Simulation summary

When Ag7CoF12 in #2 is calculated with r2SCAN+U, the slope of Eg versus pressure is 30.9 meV/GPa, the computed slope of Eg versus the natural logarithm of volume is -1.40 eV, the computed direct band gap deformation potential ∂Eg,dir/∂ln V is -1.20 eV, the d ln μ/d ln V of the magnetic moment μ is -0.24 and the hydrostatic bulk modulus is 45.5 GPa.
We ran r2SCAN meta-GGA on ZrSe in #62 and found that its optical dielectric constant (real part, 633 nm) is 4.8 and its Im(ε) at 633 nm is 15.
We ran r2SCAN meta-GGA on Sc4CS2 in #65 and found that its average Bader volume of Sc is 14.3 Å3, its average Bader volume of C is 19.3 Å3 and its average Bader volume of S is 26.1 Å3.
When NiCr3(PO4)4 in #6 is calculated with r2SCAN+U, the stiffness coefficient c11 is 164 GPa, the stiffness coefficient c12 is 31.8 GPa, the stiffness coefficient c13 is 55.6 GPa, the stiffness coefficient c22 is 195 GPa, the stiffness coefficient c23 is 23.6 GPa and the stiffness coefficient c33 is 177 GPa.
When NaBiTeS in R3m is calculated with r2SCAN+rVV10, the electron band mass is 0.22 m0.
We ran HSE06 hybrid DFT on C12H12CuN2O8 in #2 and found that its computed lowest direct bandgap is 4.16 eV.
We ran r2SCAN+rVV10 on Gd2SnAt2 in P-3m1 and found that its in-plane electron effective mass m*ab is 0.29 m0 and its electron m* (∥ c) is 1.2 m0.
We ran r2SCAN+rVV10 on NiBi3 in #11 and found that its σ_abs/V for a small spherical nanoparticle in water at λ = 400–700 nm is 12 μm²/μm³ and its σ_abs/V for a small spherical nanoparticle in water at λ = 700–1350 nm is 4.0 μm²/μm³.
When Ca2IrZn6 in #164 is calculated with r2SCAN meta-GGA, the Drude plasma frequency is 4.57 eV, the square root of the mean-square Fermi velocity is 6.54 ×10⁵ m/s, the bulk resistivity × electron mean free path is 16.2 ×10⁻¹⁶ Ω m², the smallest intraband plasma frequency is 4.45 eV, the maximum Drude plasma frequency is 4.79 eV and the resistivity–mean free path product along the best axis is 15.2 ×10⁻¹⁶ Ω m².
When cinnabar (mercury sulfide) in #154 is calculated with r2SCAN+rVV10, the stiffness coefficient c11 is 41.5 GPa, the stiffness coefficient c12 is 10.9 GPa, the stiffness coefficient c13 is 17.9 GPa, the stiffness coefficient c33 is 52.2 GPa, the stiffness coefficient c44 is 19.6 GPa and the stiffness coefficient c14 is 9.6 GPa. In the lab, it shows a C11 of 35.36 GPa (α (cinnabar), single crystal, constant electric field), a C12 of 7.02 GPa (α (cinnabar), single crystal, constant electric field), a C13 of 8.66 GPa (cinnabar, single crystal), a C33 of 48.6 GPa (α, 300 K) and a C44 of 21.4 GPa (cinnabar, single crystal).
When Mn2OF3 in #62 is calculated with r2SCAN+U, the valence-band separation Ev1 − Ev2 within the VBM spin channel is 0.30 eV.
We ran r2SCAN meta-GGA on TaWC in #156 and found that its atomic volume is 13.1 A^3/atom.
We ran r2SCAN meta-GGA on BiU3N4 in #123 and found that its interband contribution to ε2 at 0.5 eV is 35, its interband contribution to ε2 at 0.75 eV is 28, its interband contribution to ε2 at 1 eV is 25, its interband contribution to ε2 at 1.25 eV is 15, its interband contribution to ε2 at 1.5 eV is 12 and its interband contribution to ε2 at 2 eV is 14.
When BaCuSn2 in #65 is calculated with r2SCAN meta-GGA, the interband contribution to ε2 at 0.5 eV is 61, the interband contribution to ε2 at 0.75 eV is 27, the interband contribution to ε2 at 1 eV is 18, the interband contribution to ε2 at 1.25 eV is 13, the interband contribution to ε2 at 1.5 eV is 13 and the interband contribution to ε2 at 2 eV is 14.
When Ce2WC2 in P42/mnm is calculated with r2SCAN meta-GGA, the mean Bader charge on cerium atoms is 1.20 e, the mean Bader charge on tungsten atoms is 1.00 e and the mean Bader charge on carbon atoms is -1.70 e.
We ran r2SCAN meta-GGA on SrPt2ZnGa in I-4m2 and found that its σ_abs/V for a small spherical nanoparticle in water at λ = 400–700 nm is 21 μm²/μm³ and its σ_abs/V for a small spherical nanoparticle in water at λ = 700–1350 nm is 6.8 μm²/μm³.